First-principles data

r²SCAN run on amorphous InGaZnO4 of low density (5.53 g/cm³), O atom (bonded to 1 Ga and 2 Zn; 2.67 Å from the defect) at an O vacancy holding one H (charge -1; as H on metal; the missing O was bonded to 2 In and 1 Zn; nearest metals Zn at 1.7 Å, In at 1.7 Å, In at 2.3 Å, Zn at 3.2 Å and In at 3.3 Å) (remark: such values missed their lab check; a learned potential made the glass; metals trap two of the electrons, and in HSE06 such forms are almost never as stable as charge +1) finished: ¹⁷O NMR quadrupolar coupling parameter C_Q = 5.02 MHz, asymmetry ηQ of the quadrupole coupling tensor = 0.38
LAK with a full core hole on r²SCAN geometries run on amorphous oxide of In and Ga in the atomic ratio 3:1, O atom (neighbours In at 2.13 Å (which has 7 O), In at 2.14 Å (5 O), In at 2.16 Å (6 O), In at 2.32 Å (6 O)), defect-free, melt-quenched sample 1, broadened by 1 eV, energy scale aligned to the experimental peak of ZnO (remark: such values missed their lab check; a learned potential made the glass) finished: O K-edge absorption onset at a cross section of 0.25 Mb = 531.77 eV, centroid energy of the O K-edge absorption spectrum between 528 and 548 eV = 538.29 eV, position of the 1st of 3 absorption peaks at the O K edge = 533.6 eV, absorption peak position E_peak at the O K edge (peak 2 of 3) = 536.0 eV, hν at O K-edge XAS peak 3 of 3 = 537.7 eV
HSE06 ΔSCF on r²SCAN geometries run on In₂O₃ (amorphous), O atom (neighbours In at 2.07 Å (which has 4 O), In at 2.13 Å (5 O), In at 2.16 Å (5 O); 2.73 Å from the defect) at an O vacancy holding two H (charge 0; as two H on metals; the missing O was bonded to 4 In; nearest metals In at 2.0 Å, In at 2.1 Å, In at 2.9 Å, In at 3.2 Å and In at 3.6 Å) (remark: not checked against measurements; a learned potential made the glass; the structure isn't a minimum in HSE06) finished: XPS chemical shift ΔEb of the O 1s level relative to its mean in the defect-free film = -0.35 eV
HSE06 on r²SCAN+rVV10 geometries run on hexagonal MoSe₂ (2H, P63/mmc) with 6.25% Br occupancy of the Se site (2.0×10²¹ Br atoms/cm³), bulk layered host at its undoped r2SCAN+rVV10 lattice constants, regularly spaced neutral dopants, without spin-orbit effects (remark: not checked against measurements; its carriers are neither clearly free nor bound) finished: energy of the conduction valley at 0.25 of the way from K to H relative to the band edge (undoped host) = 0.171 eV, depth of the valence valley at K below the valence band edge (undoped host) = 0.274 eV, change on doping in the depth of the valence valley at K below the valence band edge = -0.043 eV
ωB97X-D3(BJ) run on gaseous HfF3(NH2), name: amidotrifluorohafnium finished: Hf–F distance (center to ligand) = 1.918 Å, distance between Hf and N = 2.022 Å, smallest F–Hf–F valence angle = 108 deg, maximum F-Hf-F angle = 114 deg, smallest ∠(F–Hf–N) = 108 deg, maximum bond angle θ(F-Hf-N) = 110 deg
r²SCAN run on Σ59 (7-13)[11-2] symmetric tilt grain boundary in fluorite CoSi2 (remark: not checked against measurements; may include another fault beside the boundary; a lower structure may exist) finished: ideal work of separation = 3.15 J/m2
r²SCAN run on the Σ3 (771)/(113)[1-10] asymmetric tilt grain boundary in fcc Ir (remark: not checked against measurements) finished: ideal work of separation = 5.18 J/m2
HSE06 on r²SCAN geometries run on amorphous oxide of In and Ga in the atomic ratio 1:2, O atom (bonded to 1 In and 2 Ga; 3.11 Å from the defect) at interstitial H (charge +1; as a hydroxyl; nearest metals Ga at 2.4 Å, Ga at 2.4 Å, Ga at 2.7 Å, Ga at 2.8 Å and Ga at 3.0 Å) (remark: such values missed their lab check; a learned potential made the glass; includes a lasting rearrangement of the glass) finished: ¹⁷O NMR quadrupolar coupling parameter C_Q = 6.62 MHz
r²SCAN run on amorphous Ga-Zn oxide (Ga:Zn = 5:1), O atom (bonded to 2 Ga and 1 Zn; 3.84 Å from the defect) at interstitial H (charge +1; as a hydroxyl; nearest metals Ga at 2.5 Å, Ga at 2.5 Å, Zn at 2.5 Å, Zn at 2.5 Å and Ga at 2.6 Å) (remark: not checked against measurements; a learned potential made the glass; includes a lasting rearrangement of the glass; without the cell's charged background, about 0.2 eV higher per unit of positive charge; with the core hole its sign may differ) finished: initial-state O 1s binding energy relative to the average for oxygen in the defect-free film = -0.60 eV, change in the atom's initial-state O 1s binding energy on introducing the defect = -0.25 eV
HSE06 on r²SCAN geometries run on In-Ga-Zn oxide (amorphous, 1:4:1 metal atomic ratio), O atom (neighbours Ga at 1.87 Å (which has 4 O), In at 2.11 Å (3 O), In at 2.17 Å (5 O); 3.24 Å from the defect) at an O vacancy (charge +1; the missing O was bonded to 1 In and 2 Ga; nearest metals In at 1.6 Å, Ga at 2.6 Å, Ga at 3.1 Å, Zn at 3.3 Å and Ga at 3.4 Å) (remark: not checked against measurements; a learned potential made the glass; this form is never the stable one in HSE06) finished: isotropic hyperfine interaction constant of the ¹⁷O nucleus = -64.0 MHz, smallest-magnitude principal component of the oxygen-17 hyperfine interaction = -55.4 MHz, ¹⁷O hyperfine tensor eigenvalue of second-largest magnitude = -55.7 MHz, ¹⁷O hyperfine principal value (largest in magnitude) = -81.0 MHz
HISS run on V_O with added N near the a-HfO₂/a-In₃GaZn₂O₈ interface, z = 0.5 Å into amorphous In₃GaZn₂O₈, with z = 0 at interface 2 (remark: one site in one model; the glass itself may hold the carrier; includes a wider rearrangement of the stack; the same calculation in HSE06 missed its lab check) finished: defect level (+1/-1) above EV of a-In₃GaZn₂O₈ = 2.79 eV
B2GP-PLYP-D3(BJ)//ωB97X-D3(BJ) run on gas-phase dissociation HfI(NMe2)3 → Hf(NMe2)3 + I (remark: not checked against measurements) finished: D_0 = 4.43 eV